DFT results

## amorphous InGaZnO₄ (a-InGaZnO₄), nearest metal to an H on metal at interstitial H (charge -1)
DFT-r2SCAN results
remark: such values missed their lab check; a learned potential made the glass; some sites include a lasting rearrangement of the glass; most sites probably have a lower form
⁶⁷Zn QCC magnitude (C_Q), avg. of 31 sites where the metal is Zn: 20.0 MHz
minimum magnitude of the ⁶⁷Zn quadrupolar coupling constant C_Q over 31 sites where that atom is Zn: 9.5 MHz
31-site maximum of the magnitude of C_Q = eQV_zz/h for Zn-67 where the atom in question is Zn: 35.2 MHz
variability (1 SD) in the magnitude of the ⁶⁷Zn QCC (C_Q) across 31 Zn-occupied sites: 6.7 MHz
magnitude of the ⁶⁷Zn quadrupole coupling constant C_Q (e²qQ/h), mean of 19 sites bonded to 3 O and 1 H: 21.7 MHz